Computed values

r2SCAN run on anatase TiO2 (space group I41/amd), F on O's site next to a vacancy of Ti, charge -3 (remark: such values missed their lab check, which had only other elements) finished: initial-state Ti 2p core-level binding energy shift relative to the pristine crystal for an atom 2.2 Å from the defect center = -0.43 eV, initial-state Ti 2p core-level binding energy shift relative to the pristine crystal for an atom 2.3 Å from the defect center = -0.45 eV, Ti 2p BE(defective) − BE(pristine), initial state only, 2-atom mean for the lower-valued of 2 kinds of site at 3.9 Å from the defect centre = -0.83 eV, mean Ti 2p BE shift vs. defect-free bulk in the initial-state approximation (2 atoms 3.9 Å from the defect centre, higher-valued of 2 groups at this distance) = -0.60 eV